{"compound": "monoclinic hafnium oxide", "system": "pair made of a substitutional Sn impurity at the Hf site and a substitutional Y impurity at the Hf site (SnHf–YHf), charge +1, spin 1, about C1 symmetry, nucleus: O with 3 Hf at 2.05 to 2.21 Å, 2.59 Å from the atom with the most spin", "method": "PBEsol on HSE06 geometries", "isotropic ¹⁷O hyperfine coupling a [MHz]": -4.89, "axial ¹⁷O hyperfine coupling b (A∥ = a + 2b) [MHz]": -8.65, "quadrupole coupling eQVzz/h of ¹⁷O [MHz]": -2.02, "net spin on the atom (in its Voronoi cell) [electrons]": 0.115}
{"compound": "theta-alumina", "system": "pair made of a substitutional F impurity at the O site and a substitutional Ga impurity at the Al site (FO–GaAl), charge 0, spin 1/2, on the Al site with 4 O at a mean 1.77 Å and the O site with 3 Al at a mean 1.83 Å, about Cs symmetry, nucleus: O with 3 Al at 1.73 to 1.88 Å, 4.11 Å from the atom with the most spin", "method": "r2SCAN on HSE06 geometries", "remark": "this charge is never the stable one; in a test radical the isotropic part was over 25% off the all-electron value", "isotropic ¹⁷O hyperfine coupling a [MHz]": -11.0, "axial ¹⁷O hyperfine coupling b (A∥ = a + 2b) [MHz]": -0.71}